Simulation summary

gaseous MoCl(NCMe)2, name: bis(acetonitrile)chloromolybdenum | CCSD(T)//ωB97X-D3(BJ) (remark: not checked against measurements; the ion may have a lower form) | AEA: 1.60 eV